We ran rev-vdW-DF2 on the band of the symmetric C-H stretch of CH3 bonded to Si (2 modes per cell) at the reacting site before the step O-H* + O-SiMe2(NMe2)* → (O)2SiMe2* + HNMe2 (earlier: SiMe2(NMe2)2 binds at O-H and loses NMe2 as HNMe2) on amorphous SiO<sub>2</sub> with a surface OH density of 4.1 nm⁻² (simulation cell of 1.5 nm²) (remark: one small patch, and a learned potential made the glass) and found that its bond length averaged over the stretching bonds is 1.103 angstrom.